Computed values

According to PBEsol on HSE06 geometries, the complex formed by chlorine incorporated on the oxygen sublattice and gallium incorporated on the zirconium sublattice in baddeleyite (zirconium oxide) (charge +1, spin 1/2, on the O site with 3 Zr at a mean 2.09 Å, about C1 symmetry, nucleus: Zr with 7 O at 2.06 to 2.37 Å, 2.11 Å from the atom with the most spin) (remark: this charge is never the stable one; the isotropic part lacks core polarization) has an axial ⁹¹Zr hyperfine coupling b (A∥ = a + 2b) of 0.32 MHz.